{"compound": "near-interfacial V_O in an amorphous La2O3/SiO2 bilayer, both layers amorphous", "system": "4.9 Å inside amorphous La2O3 from interface 1, site with 4 bonds to La, EF set at EV of amorphous La2O3, exchange with O2 molecules", "method": "r2SCAN", "remark": "one site in one model; includes a wider rearrangement of the stack; not converged with the cell's size; not checked against measurements", "E_f (q = +1) [eV]": 2.25, "E_f (q = 0) [eV]": 5.43}
{"compound": "vapor-phase conversion of Si(CH3)3(N(CH3)2) to SiCl(CH3)2(N(CH3)2) through ligand exchange with SiCl(CH3)3 (coproduct Si(CH3)4)", "method": "PW6B95-D3(BJ)//ωB97X-D3(BJ)", "remark": "not checked against measurements", "molar reaction enthalpy ΔrH at T = 298 K [kJ/mol]": -8.9}
{"compound": "oxidation of the In–P bond in the InP cluster model In(OH)2(H2O)-PH2 by H2O2 in aqueous solution", "system": "3 extra explicit H2O, [etchant] = 1 M, multistep oxidation pathway", "method": "LC-ωPBE-D3(BJ)/SMD//B3LYP-D4", "remark": "this method missed its lab check; the change with temperature is unreliable; B3LYP-D4 and ωB97M-V disagree, so the saddle may be misplaced; the metal has fewer neighbors than in many solids, so may react far more easily than its film; the metal may hold too few waters; ωB97M-V's barriers on metals are below measured ones", "base-10 logarithm of the per-bond Eyring rate in s⁻¹ at 80 °C and an etchant concentration of 1 mol L⁻¹": -7.8}
{"compound": "an O vacancy near the interface of SiO2 on Si(001) (model 3)", "system": "0.9 Å into the Si from interface 1, total charge 0, reaction: among the atoms of Si-Si + NH3, a step that breaks N-H and forms Si-H", "method": "HISS", "remark": "one path at one site in one model; a more direct path may be much lower; not checked against measurements", "saddle-point energy relative to the neutral site and NH3 at infinite separation [eV]": 0.27}
{"compound": "fluorinated bixbyite In2O3(111), with 3.4 bridging F per nm²", "system": "C atom (in CHO2; bonded to H and 2 O) of reacted HCOOH (split into CHO2 (on In) and H (on O)), coverage 0.56 per nm²", "method": "r²SCAN ΔSCF on r²SCAN+rVV10 geometries", "remark": "its lab check passed, but had no case like this; other products may be lower; less sure, as electrons probably drifted into a level that the hole pulls down", "EB(C 1s) (adsorbate-free surface E_vac = 0, calibrated to one experimental line) [eV]": 294.29}
{"compound": "AlCl3* → AlCl2* + Cl* on F-precovered, Al-terminated Al3Ti(110) (15.0 F/nm²)", "system": "slab cell with a surface area of 1.4 nm²", "method": "harmonic transition-state theory on r²SCAN+rVV10//rev-vdW-DF2", "remark": "the same calculation in rev-vdW-DF2 missed its lab check on clean surfaces' barriers; the surface itself rearranges; the layer rearranges into a lower form than its reference; an adsorbed state may be short-lived; the saddle has no imaginary mode on a rigid slab; counts from the reactant's rearranged layer; may include a further rebuilding of the surface; may be too fast, as any rise to the separated fragments isn't counted", "lg(k_fwd/s⁻¹) at 200 °C": 4.0, "lg(k_fwd/s⁻¹) at 300 °C": 5.5, "lg(k_fwd/s⁻¹) at 400 °C": 6.5}
{"compound": "HfZrO4 (HZO)", "space_group": "Pc", "system": "Hf-site Pt, polar orthorhombic phase, Hf and Zr in alternate (001) planes, charge -1, spin 1/2, about C1 symmetry, nucleus: Pt with 5 O at 2.02 to 2.20 Å, part of the defect and with the most spin", "method": "r²SCAN on HSE06 geometries", "remark": "transition-metal guests' couplings missed their lab check; the orbital term is left out, and may be large; in a test radical the isotropic part was over 25% off the all-electron value", "anisotropic ¹⁹⁵Pt hyperfine coupling constant b (A∥ = a + 2b) [MHz]": 202}
{"compound": "I atom transfer from adsorbed SiBrI to the Si-terminated C54-TiSi2(111) surface, leaving SiBr*", "method": "optB88-vdW//rev-vdW-DF2", "remark": "the same calculation in rev-vdW-DF2 missed its lab check; no saddle, as the path falls straight to the products", "forward barrier on the proposed reaction coordinate, measured from the adsorbed reactant [eV]": 0.23}
{"compound": "Al(111)-supported Mg4 cluster", "system": "lowest-energy structure found, unreacted with the surface", "method": "RPBE", "remark": "the same calculation in r2SCAN+rVV10 missed its lab check", "binding energy per atom relative to isolated adatoms (positive = bound) [eV]": 0.27, "excess energy per atom relative to the bulk metal [eV]": 0.25, "binding energy per atom relative to free atoms (positive = bound) [eV]": 1.08, "binding energy relative to separate adsorbed clusters of 2 and 2 atoms (positive if bound) [eV]": 0.54}
{"compound": "missing sulfur atom with 2 added fluorine atoms near the monolayer-MoS2/amorphous-HfO2 interface", "system": "1.5 Å from interface 1 in monolayer MoS2", "method": "r²SCAN+rVV10", "remark": "one site in one model; shallow levels aren't counted", "thermodynamically stable charge state for a Fermi energy at the VBM of single-layer MoS2 [e]": 0.00, "energetically most favourable defect charge with the Fermi level at the CB edge of a single MoS2 layer [e]": -1}
{"compound": "AlN2Ti", "space_group": "I41/amd", "system": "S_i migration, at the energy minimum S displaces one N atom and sits on its lattice site", "method": "PBEsol on rescaled r²SCAN geometries", "remark": "not checked against measurements; the small cell strains the interstitial, raising its energy; the small cell strains the saddle, raising its energy; a lower path may have been missed; by separate channels that join only at a higher energy", "classical (001) in-plane migration barrier (no ZPE) [eV]": 3.32, "energy barrier to diffusion parallel to the (001) plane with zero-point vibrational energy from r2SCAN [eV]": 3.32}
{"compound": "clean InP (111)A substrate with the (2×2) surface structure", "system": "reaction Si2H6(g) → SiH3* + SiH3* (dissociative adsorption; SiH3 goes to the In atom and SiH3 to the P atom) at two bonded surface atoms (bare In and bare P), in-plane supercell area 1.80 nm²", "method": "transition-state theory on rev-vdW-DF2//r²SCAN+rVV10", "remark": "r2SCAN+rVV10 missed its lab check on barriers", "log10 r (r in s⁻¹ per free site), from the gas phase at 1 Torr and 400 °C": -6.2, "log10 r (r in s⁻¹ per free site), from the gas phase at 1 Torr and 550 °C": -4.7, "log10 r (r in s⁻¹ per free site), from the gas phase at 1 Torr and 700 °C": -3.7, "log10(k/s⁻¹) from the adsorbed state at 400 °C": 1.9, "log10(k/s⁻¹) from the adsorbed state at 550 °C": 3.7, "log10(k/s⁻¹) from the adsorbed state at 700 °C": 5.0}
{"compound": "clean W(110)", "system": "W atom (in C4O4W; bonded to 4 C, and to 2 W of the surface) of the adsorbed product of the step W(CO)5* → W(CO)4* + CO* (earlier: W(CO)6 dissociates at its bond to CO), θ = 0.88 nm⁻²", "method": "RPBE ΔSCF on r²SCAN+rVV10 geometries", "remark": "its lab check passed, but had no case like this; the product may have lower forms; less sure for a transition metal in a compound", "W 4f7/2 binding energy (referenced to the Fermi level, calibrated to one measured line) [eV]": 31.17, "W 4f7/2 core-level shift with respect to the substrate line [eV]": -0.22}
{"compound": "reaction AlH(CH3)2* → Al(CH3)2* + H* on Al-terminated RuAl(100) precovered with 1.9 chd per nm²", "system": "1.61 nm² cell, chd: 1,3-cyclohexadiene", "method": "harmonic transition-state theory on r²SCAN+rVV10//rev-vdW-DF2", "remark": "the same calculation in rev-vdW-DF2 missed its lab check on clean surfaces' barriers; the program warned about an electronic state", "lg(k_fwd/s⁻¹) at 200 °C": 1.0, "lg(k_fwd/s⁻¹) at 300 °C": 3.3, "lg(k_fwd/s⁻¹) at 400 °C": 4.8, "lg(k_rev/s⁻¹) at 300 °C, site-normalised, unit coverages": 7.4, "log10(reaction probability per collision from the gas) at 300 °C, site blocking by the layer ignored": 0.0}
{"compound": "MgO (magnesium oxide)", "system": "Ga–Al complex (Ga_Mg–Al_Mg), most stable configuration of each charge state", "method": "DD-r²SCAN", "remark": "not checked against measurements", "relaxation volume in charge state 0 [Å^3]": 9.9, "min. slope of formation energy vs. (001) biaxial tensile strain across orientational variants of the defect, charge 0 [meV/%]": -160, "(dE_f/dε_∥)_max over orientations, (001) biaxial strain, tension positive, q = 0 [meV/%]": -155, "dE_f/dε for uniaxial stress ∥ [110] (ε > 0 in tension, q = 0, min. over orientations) [meV/%]": -108, "strain derivative of the defect formation energy for uniaxial stress along [110] (tensile strain positive), charge state 0, maximum over defect orientations [meV/%]": -42}
{"compound": "amorphous SiO2 with a free OH density of 1.4 nm⁻²", "system": "etch step (*O)2Si(OH)2 + H2O(g) + H2O(g) → (*O)Si(OH)3 + *OH + H2O(g) (H2O breaking the Si-O back bond, with a second H2O as the proton's relay; once the site has reacted with 1 H2O), Si center with Si-O distances of 1.61, 1.63, 1.63 and 1.64 Å before reaction, 1.61 Å bond cleaved, 1.45 nm² simulation cell", "method": "r²SCAN+rVV10", "remark": "one patch of a glass that a learned potential made; one site of one small amorphous model; the saddle may be that of another motion; the surface is metastable, as it has a lower form", "ZPE correction to the activation energy from the adsorbed state [eV]": -0.01, "zero-point energy correction to the TS energy with respect to the isolated reactants [eV]": 0.20}
{"compound": "aqueous V-O scission with H2O2 as the etching species (no O-O cleavage, VO(OH)2-OVO(OH)2 cluster for V2O5)", "system": "3 additional explicit waters, etchant concentration 1 mol/L, via initial coordination of the entering group to the metal", "method": "ωB97M-V/SMD//B3LYP-D4", "remark": "this method missed its lab check; includes the metal's uptake of water; the metal may hold too few waters; forms with a further bridge, which can be much lower, were left out", "electronic energy of the fourth transition structure (breaking of the V–O bond) measured from the reactants at infinite separation [kJ/mol]": -49.3}
{"compound": "amorphous sp²-bonded BN", "system": "reaction B-N + HBr → B-Br + H-N of one molecule with one B-N bond, at one 1.45 Å bond picked for a low transition state, with the attacked B bonded to 3 N, and the leaving N to 3 B at angles of 112° and 115° to the bond", "method": "r²SCAN+rVV10", "remark": "this method missed its lab check on reaction energies; the glass is a bond-switching model; the molecule splits at another bond first; the attacked bond doesn't fully break", "ΔrE relative to the infinitely separated molecule and glass, negative if exoergic [eV]": -0.96}
{"compound": "clean Ir(111)", "system": "band of the C-H stretch of CH3 bonded to N (the highest in wavenumber of 3 such; 2 modes per cell) at the reacting site before the step NMe2* + H* → HNMe2 (earlier: HNMe2 dissociates at a bond to H), 1.0 nm² per periodic cell", "method": "r²SCAN+rVV10", "remark": "not checked against measurements", "absolute IR intensity A per cell (E-field perpendicular to the surface) [km/mol]": 37}
{"compound": "amorphous InGaZnO_x (In/Ga/Zn molar ratio 5/1/6)", "system": "O atom (of a hydroxyl; neighbours Zn at 2.11 Å (which has 5 O), In at 2.15 Å (5 O); H at 0.968 Å; 0.97 Å from the defect) at interstitial H (charge -1; as a hydroxyl; nearest metals In at 2.7 Å, Zn at 2.7 Å, Ga at 2.8 Å, Zn at 2.8 Å and Zn at 3.3 Å)", "method": "HSE06 ΔSCF on r²SCAN geometries", "remark": "a learned potential made the glass; it may ionize in a larger cell; metals trap two of the electrons, and in HSE06 such forms are almost never as stable as charge +1; without the cell's charged background, about 0.2 eV higher per unit of positive charge", "core-electron binding energy shift ΔCEBE of O 1s from the O mean in the defect-free film [eV]": -0.04}
{"compound": "parallel-stacked bilayer MoSi2N4 (AbBcBbA BcCaCcB)", "system": "vertical pressure Pz = 8 GPa, site labels in bottom-up order, uppercase anions", "method": "HSE06 on r²SCAN+rVV10 geometries", "remark": "not checked against measurements", "calculated band gap [eV]": 1.9}
{"compound": "hydroxylated α-Al2O3(0001), with 15.3 bridging OH per nm²", "system": "reaction O-H* + VCl4 → O-VCl3* + HCl (first ligand exchange), 1.37 nm² cell", "method": "HSE06-D3(BJ)//r²SCAN+rVV10", "remark": "r2SCAN+rVV10 missed its lab check on barriers; other bonds change too", "Ea (relative to the adsorbed state) [eV]": 1.33, "energy of the transition state above the separated reactants [eV]": -0.74, "activation energy of the reverse reaction starting from the adsorbed products [eV]": 0.87}
{"compound": "YAG (Y3Al5O12)", "space_group": "Ia-3d", "system": "Ce on Y's site", "method": "r²SCAN with HSE06 band edges", "remark": "a further charge may be stable; the carriers may be the host's own; a charge may not be stable; not checked against measurements", "lowest stable charge state q [e]": -1}
{"compound": "wurtzite AlN", "space_group": "P63mc", "system": "Sc on Al's site next to Si on Al's site, charge 0, spin 1/2, about C1 symmetry, nucleus: Al with 4 N at 1.87 to 1.90 Å, 5.32 Å from the atom with the most spin", "method": "HSE06", "remark": "the sign means little, as η is near 1", "e²qQ/h of ²⁷Al [MHz]": 2.08, "EFG asymmetry (Vxx − Vyy)/Vzz": 0.92}